{"compound": "Cu2GaBS4", "space_group": "I-4", "method": "PET-MAD-S 1.6 (machine-learned potential)", "elastic modulus C44 [GPa]": 62.47, "isotropic Poisson ratio (VRH)": 0.285, "longitudinal wave speed cL in a polycrystal [km s⁻¹]": 6.009, "S-wave velocity of the polycrystalline material [km s⁻¹]": 3.297, "Debye temperature from elastic wave velocities [K]": 431.9}
{"compound": "MoAg", "space_group": "P6̄m2, #187", "method": "MACE-MPA-0 (machine-learned potential)", "elastic modulus C44 [GPa]": 37.41, "isotropic Poisson ratio (VRH)": 0.422}